Computed values

* Zn4Pb2Ba4B14O31 [P1, No. 1]: r2SCAN meta-GGA elastic stiffness C24 11.6 GPa, elastic stiffness C25 0.9 GPa, elastic stiffness C26 -6.3 GPa, elastic stiffness C34 -0.2 GPa, elastic stiffness C35 6.7 GPa, elastic stiffness C36 5.5 GPa
* In4Pd2Ba3 [C2/m, No. 12]: r2SCAN meta-GGA elastic stiffness C11 61.7 GPa, elastic stiffness C12 30.6 GPa, elastic stiffness C13 25.6 GPa, elastic stiffness C22 75.7 GPa, elastic stiffness C23 28.9 GPa, elastic stiffness C33 45.3 GPa
* Zr2Pd2Al [C2/c]: r2SCAN meta-GGA elastic stiffness C46 -5.8 GPa
* AlIn2Sr2 [C2/m, No. 12]: r2SCAN meta-GGA elastic stiffness C44 34.0 GPa, elastic stiffness C55 25.0 GPa, elastic stiffness C66 24.3 GPa, elastic stiffness C15 -2.4 GPa, elastic stiffness C25 4.3 GPa, elastic stiffness C35 -1.7 GPa
* HfMnY2O6 [P21/c, No. 14]: r2SCAN+U elastic stiffness C44 88.2 GPa, elastic stiffness C55 66.9 GPa, elastic stiffness C66 66.2 GPa, elastic stiffness C15 -8.5 GPa, elastic stiffness C25 1.8 GPa, elastic stiffness C35 -4.4 GPa
* CaAl2SiO6 [P1]: r2SCAN meta-GGA elastic stiffness C11 270 GPa, elastic stiffness C12 80.0 GPa, elastic stiffness C13 83.6 GPa, elastic stiffness C22 258 GPa, elastic stiffness C23 104 GPa, elastic stiffness C33 280 GPa
* BaCl2·2H2O [P21/c]: r2SCAN meta-GGA elastic stiffness C11 38.8 GPa, elastic stiffness C12 23.7 GPa, elastic stiffness C13 26.6 GPa, elastic stiffness C22 45.8 GPa, elastic stiffness C23 24.3 GPa, elastic stiffness C33 56.5 GPa
* Tb4Co2C3 [P2/m]: r2SCAN meta-GGA elastic stiffness C46 2.9 GPa
* Ba2ZnSi3 [Fmmm]: r2SCAN meta-GGA elastic stiffness C11 126 GPa, elastic stiffness C12 27.0 GPa, elastic stiffness C13 28.6 GPa, elastic stiffness C22 97.6 GPa, elastic stiffness C23 26.2 GPa, elastic stiffness C33 128 GPa
* Ir4Mn [I4/m, No. 87]: r2SCAN meta-GGA elastic stiffness C11 501 GPa, elastic stiffness C12 187 GPa, elastic stiffness C13 210 GPa, elastic stiffness C33 466 GPa, elastic stiffness C44 225 GPa, elastic stiffness C66 195 GPa
* C11H11CuNO7 [P-1]: r2SCAN+rVV10 elastic stiffness C44 9.7 GPa, elastic stiffness C55 8.9 GPa, elastic stiffness C66 18.3 GPa, elastic stiffness C14 1.5 GPa, elastic stiffness C15 -2.2 GPa, elastic stiffness C16 -11.8 GPa
* Cr2Ac3LiO9 [C2, No. 5]: r2SCAN+U elastic stiffness C11 298 GPa, elastic stiffness C12 99.1 GPa, elastic stiffness C13 89.3 GPa, elastic stiffness C22 291 GPa, elastic stiffness C23 89.3 GPa, elastic stiffness C33 306 GPa
* Mn3Ta2Ge [P63/mmc, No. 194]: r2SCAN meta-GGA elastic stiffness C11 340 GPa, elastic stiffness C12 77.4 GPa, elastic stiffness C13 103 GPa, elastic stiffness C33 382 GPa, elastic stiffness C44 104 GPa
* Os4SmB4 [P42/n, No. 86]: r2SCAN meta-GGA elastic stiffness C11 351 GPa, elastic stiffness C12 246 GPa, elastic stiffness C13 198 GPa, elastic stiffness C33 488 GPa, elastic stiffness C44 125 GPa, elastic stiffness C66 128 GPa
* Au3Y4Si [Pmm2, No. 25]: r2SCAN meta-GGA elastic stiffness C11 112 GPa, elastic stiffness C12 87.2 GPa, elastic stiffness C13 50.7 GPa, elastic stiffness C22 124 GPa, elastic stiffness C23 77.3 GPa, elastic stiffness C33 141 GPa
* Ce2AlGe6 [C2/m]: r2SCAN meta-GGA elastic stiffness C46 -0.6 GPa
* Pt2Mg5Sr [Immm, No. 71]: r2SCAN meta-GGA elastic stiffness C44 16.4 GPa, elastic stiffness C55 27.1 GPa, elastic stiffness C66 36.3 GPa
* Pt2S3 [R-3m, No. 166]: r2SCAN+rVV10 elastic stiffness C11 203 GPa, elastic stiffness C12 69.0 GPa, elastic stiffness C13 32.2 GPa, elastic stiffness C33 40.9 GPa, elastic stiffness C44 31.7 GPa, elastic stiffness C14 16.1 GPa
* Zr3VSe6 [R-3]: r2SCAN meta-GGA elastic stiffness C11 124 GPa, elastic stiffness C12 30.6 GPa, elastic stiffness C13 32.1 GPa, elastic stiffness C33 93.8 GPa, elastic stiffness C44 47.7 GPa, elastic stiffness C14 -0.8 GPa
* HfFe6P4 [P-6m2]: r2SCAN meta-GGA elastic stiffness C11 309 GPa, elastic stiffness C12 70.7 GPa, elastic stiffness C13 86.0 GPa, elastic stiffness C33 322 GPa, elastic stiffness C44 115 GPa
* YScAl2 [P4/mmm]: r2SCAN meta-GGA elastic stiffness C11 88.0 GPa, elastic stiffness C12 65.7 GPa, elastic stiffness C13 61.7 GPa, elastic stiffness C33 100 GPa, elastic stiffness C44 80.7 GPa, elastic stiffness C66 82.3 GPa
* Na3Mg2SbO6 [C2/m]: r2SCAN meta-GGA elastic stiffness C46 -0.7 GPa
* La2Ni4Ge3Si [P-4m2]: r2SCAN meta-GGA elastic stiffness C11 214 GPa, elastic stiffness C12 57.9 GPa, elastic stiffness C13 97.1 GPa, elastic stiffness C33 173 GPa, elastic stiffness C44 68.5 GPa, elastic stiffness C66 36.0 GPa
* Ta2CrSe4 [C2/m, No. 12]: r2SCAN meta-GGA elastic stiffness C46 -1.2 GPa